Calculated properties

| compound | symmetry | case | functional | remark | result |
|---|---|---|---|---|---|
| polar orthorhombic Hf0.5Zr0.5O2 whose cation sites are 6.25% Gd and 3.12% Ti, with 1.56% of the O sites vacant to compensate | - | stress-free, one quasi-random Zr15Hf14Gd2TiO63 cell | r²SCAN+rVV10 | - | mean static relative permittivity at constant strain 24.8; clamped static relative permittivity along a (long axis) 20.7; static relative permittivity ε_r along the b axis at constant strain 25.4; static k value along the polar c axis at fixed strain 28.2 |
| Co substituting for Mo at the coincidence interface of tetragonal MoSi2(110) with Ti-terminated TiN(111) | - | one solute atom per 0.71 nm², matched at 4:9 surface cells, rotated by 0.1°, TiN strained by 0.9% and 0.6% | PBEsol | not checked against measurements; an idealized interface, with no sites tried inside the TiN | energy of the solute at its most stable segregation site minus that on a substitutional site in bulk MoSi2 -1.93 eV |
| SiH3(NMe2) adsorbed on α-cristobalite SiO2(101) with 4.9 Si-H per nm² | - | coverage 0.61 per nm², intact | r²SCAN+rVV10 | - | smallest interatomic distance between non-bonded adsorbate H and surface Si atoms 2.98 Å |
| breaking of the silicon-silicon bond in Si(SiH3)(OH)2-SiH3 (a molecular model of silicon) by the OH⁻ ion in water | - | 4 further explicit waters, etchant at 1 mol/L, associative path | PBE0-D3(BJ)/SMD//B3LYP-D4 | this method missed its lab check | free energy of activation ΔG_act (25 °C, max. rise from reactants or any prior minimum) 62.0 kJ/mol; log₁₀(k_TST/s⁻¹) per bond (25 °C, [etchant] = 1 M) 1.9 |
| beta-Ga2O3 | C2/m | Ca on Ga's site next to Zn on Ga's site, charge -1, spin 1/2, on the Ga site with 4 O at a mean 1.84 Å and the Ga site with 6 O at a mean 2.00 Å, about C1 symmetry, nucleus: Ca with 6 O at 2.18 to 2.32 Å, part of the defect, 2.24 Å from the atom with the most spin | HSE06 | the isotropic part lacks core polarization | isotropic hyperfine coupling constant a_iso of ⁴³Ca 2.98 MHz; anisotropic ⁴³Ca hyperfine constant b (A∥ = a + 2b) -0.18 MHz |
| 180° polarization domain wall on (11-20) in wurtzite-structure AgI | - | the armchair inversion boundary | r²SCAN+rVV10 | not checked against measurements; the functionals may have ended in unlike forms of the wall; a lower form on the path isn't counted | domain wall energy -4.2 mJ/m² |
| cubic titanium nitride | Fm-3m | densely packed B-step with triangular microfacets on the Ti termination of the (111) surface, unreconstructed, one layer high, from the vicinal (553) surface with terraces 11.2 Å wide, lowest-energy edge termination in PBEsol at midway chemical potentials, whose least coordinated atom is Ti with 3 neighbours, with 0.67 more N atoms per period than the crystal and its terraces would have | PBEsol | the same calculation in r2SCAN+rVV10 missed its lab check; the unreconstructed terrace may be unstable against steps | ledge energy per edge period with μ at the mean of its pure-element bounds -527 meV; step energy per unit length at chemical potentials midway between the pure-element limits -176.9 meV/Å; step formation energy per period in the Ti-rich limit (μ_Ti of pure Ti) 769 meV; step formation energy per period in the N-rich limit (μ_N of pure N) -1822 meV |
| a-InGaZnO (In:Ga:Zn = 5:1:6) | - | O atom (bonded to 2 In and 2 Zn; 2.96 Å from the defect) at interstitial H (charge -1; as a hydroxyl; nearest metals Zn at 2.4 Å, Zn at 2.4 Å, Zn at 2.4 Å, Ga at 2.6 Å and In at 2.7 Å) | HSE06 on r²SCAN geometries | such values missed their lab check; a learned potential made the glass; it may ionize in a larger cell; metals trap two of the electrons, and in HSE06 such forms are almost never as stable as charge +1; includes a lasting rearrangement of the glass; the sign means little, as η is near 1 | ¹⁷O quadrupole coupling C_Q (eQV_zz/h) -2.48 MHz |
| acid (H3O⁺) hydrolysis of the Sc–O bond of the Sc silicate cluster model Sc(OH)2(H2O)–OSi(OH)3 in water | - | 3 further explicit waters, etchant at 1 mol/L, hydrolysis | ωB97M-V/SMD//B3LYP-D4 | this method missed its lab check; the metal has fewer neighbors than in many solids, so may react far more easily than its film; the metal may hold too few waters; ωB97M-V's barriers on metals are below measured ones; forms with a further bridge, which can be much lower, were left out | electronic part (gas phase) of the Gibbs activation barrier at 25 °C 56.6 kJ/mol; continuum solvation correction ΔΔG_solv to the free-energy barrier at 25 °C 3.4 kJ/mol; vibrational zero-point term in the activation Gibbs energy at T = 25 °C -5.0 kJ/mol; thermal enthalpy term ΔH‡_therm of the Gibbs energy of activation at 25 °C -4.0 kJ/mol; entropy term (-TΔS) of the free energy barrier at 25 °C 8.0 kJ/mol |
| activated complex for oxygen diffusion into the (111) face of platinum | - | the most weakly bound atom of an adsorbed layer of 14.8 O atoms/nm² (7 per cell), with the others left on the surface, between its most stable site up to 2.15 Å deep and that 2.15 to 4.3 Å deep | rev-vdW-DF2 | the saddle leads to a state with a displaced host atom | h_O above the clean-surface top atomic plane -3.15 Å; shortest O–Pt distance 2.02 Å; distance from O to its nearest O neighbor in the adlayer 4.81 Å; partial charge on O from Bader analysis -0.72 e |
| the gas-phase ligand exchange Rh(acac)(cod) + AlI3 → Rh(cod)I + Al(acac)I2 | - | acac: acetylacetonate, cod: 1,5-cyclooctadiene | r²SCAN-D4//ωB97X-D3(BJ) | not checked against measurements | heat of reaction ΔH at 298 K -108.2 kJ/mol |
| reaction cyclo[CH(O)CHCHCHCH]* → (Cp)* + O* on Rh(111) precovered with 9.9 O per nm² | - | 1.01 nm² cell | harmonic transition-state theory on r²SCAN+rVV10//rev-vdW-DF2 | the same calculation in rev-vdW-DF2 missed its lab check on clean surfaces' barriers; the layer rearranges into a higher form than its reference, and a lower one may exist; the search may have missed a lower arrangement of the layer; the slab's lower magnetic state isn't used | log10 of the reverse rate coefficient in s⁻¹ per surface site at 300 °C, for unit coverages of the reacting species -3.7 |
| initially bare Nb(110), after adsorbing 13.0 S per nm² | - | reaction 1/2 S2(g) → S(surface), 0.92 nm² cell | rev-vdW-DF2//r²SCAN+rVV10 | r2SCAN+rVV10 missed its lab check; a rebuilt layer, which a real surface needn't reach | integral reaction energy at this coverage, averaged from zero coverage -3.28 eV; mean ΔE_rxn from 9.8 nm⁻² up to this coverage -2.58 eV |
| baddeleyite-type hafnium oxide | - | (Y(Hf) + Sc(Hf)) complex, charge 0 | r²SCAN | such values missed their lab check | initial-state O 1s core-level shift ΔE_B with respect to the perfect crystal for the atom at 4.7 Å from the defect centre 0.26 eV |
| hexagonal vanadium disilicide | P6_222 | C40 structure, in shear on (11-21) along [-12-1-3], other stresses relaxed | r²SCAN | this method missed its lab check | ideal shear strength (first maximum of the true stress) 23.1 GPa; τ_ideal/G 0.145 |
| 4H-SiC | P63mc | Ga on Si's site next to vanadium (V, which isn't a vacancy) on Si's site, 4H polytype, charge 0, on the Si site with 4 C at 1.89 to 1.90 Å and the Si site with 4 C at 1.88 to 1.89 Å, atom: Ga with 4 C at 1.98 to 2.05 Å, part of the defect | r²SCAN ΔSCF | such values missed their lab check, which had only other elements | Ga 2p BE shift referenced to the gallium-on-silicon defect with charge -1 0.59 eV; initial-state term of ΔE_B(Ga 2p) (reference: Ga on the Si site, defect charge -1) 0.64 eV; Ga 2p XPS shift due to final-state effects (referenced to gallium substituting for silicon in the -1 charge state) -0.05 eV |
| SiH2Cl2(ads) → SiHCl2(ads) + H(ads) on RhSi(011) (MnP structure, b < a < c), Si termination, Si precoverage 12.6 nm⁻² | - | 1.58 nm² cell | optB88-vdW//rev-vdW-DF2 | the same calculation in rev-vdW-DF2 missed its lab check on clean surfaces' barriers; the search may have missed a lower arrangement of the layer; it binds differently on the clean surface | change in apparent activation energy relative to the clean surface, both measured from the gas phase 0.48 eV |
| glassy Ta3N5 | - | one Ar atom, at one cell's bottleneck, centred 1.65 Å from the nearest atom of the undisturbed glass, closest contact Ar to N 2.61 Å | r²SCAN+rVV10 | not checked against measurements; a learned potential made the glass; bonds of the glass change; what the saddle joins is unconfirmed; the barrier is only a lower bound for its path; a lower path may be missing | permeation energy barrier ΔE_perm (top of the easiest pathway through the glass, with the free gas as zero) 5.61 eV; diffusion barrier (highest point on the lowest-barrier path through the glass, relative to the lowest-energy site) 3.82 eV; ZPE correction to the permeation barrier 0.03 eV |
| the reactant complex of the gas-phase protolysis Ga(OH)2F + H2O → Ga(OH)3 + HF | - | singlet | PW6B95-D3(BJ)//ωB97X-D3(BJ) | not checked against measurements | ΔH_298 with respect to the isolated reactants -73.2 kJ/mol |
| HfO2/SiO2 on Si(001) | - | Si atom (bonded to 1 O at 1.69 Å and 3 Si at 2.34 to 2.54 Å; 1.3 Å from the defect's centre; 0.5 Å into the Si from the Si/SiO2 interface at the channel's lower face) at an O vacancy (charge 0; 0.2 Å into the Si from the Si/SiO2 interface at the channel's lower face) in a stack | r²SCAN ΔSCF on HSE06 geometries | atoms' shifts narrowly missed their lab check; one small model of the interface; the frozen core made Si's shifts 12% too large in test molecules | XPS binding-energy shift of Si 2p from the same atom's defect-free value -0.68 eV |
| aqueous dissociation ([Hf(C2O4)(H2O)6]^2+ = [Hf(C2O4)(OH)(H2O)4]^+ + H2O + H^+) | - | ligand, in any protonation state: oxalate | PBE0-D3(BJ)/SMD//B3LYP-D4 with no outer waters and a literature proton hydration energy | the same calculation in ωB97M-V/SMD missed its lab check; the method's mean absolute error on like measurements is 4.1 log units | acid ionization constant (pK_a) at 25 °C -3.9 |
| loss of one H atom from adsorbed HCOOH to the Ru(10-15) surface, leaving COOH* and H*, at a CO precoverage of 8.9 per nm² | - | 1.35 nm² cell | RPBE//rev-vdW-DF2 | the barrier may be too high, as the path starts above the reactants' lowest state; the layer rearranges into a higher form than its reference, and a lower one may exist; the search may have missed a lower arrangement of the layer; the clean surface's value is doubtful | change in apparent activation energy relative to the clean surface, both measured from the gas phase 1.37 eV |
| cubic carbon | Fd-3m | Y(C) defect, charge 0, spin 1/2, about Cs symmetry, nucleus: C with 4 C at 1.50 to 1.59 Å and 1 Y at 2.39 Å, 1.5 Å from the atom with the most spin, mean of 2 alike | r²SCAN on HSE06 geometries | - | Voronoi spin population of the atom -0.002 electrons |
| tetragonal ordered Mg0.5Zn0.5Se | P-4m2 | Co(Mg) defect, an ordered alloy | r²SCAN+rVV10 | - | number of unpaired electrons (q = +1) 4; number of unpaired electrons (q = 0) 3; number of unpaired electrons (q = -1) 2; on-site magnetic moment of Co in the +1 charge state, integrated over the PAW sphere 2.62 Bohr magnetons; on-site magnetic moment of Co in the 0 charge state, integrated over the PAW sphere 2.45 Bohr magnetons; on-site magnetic moment of Co in the -1 charge state, integrated over the PAW sphere 1.86 Bohr magnetons |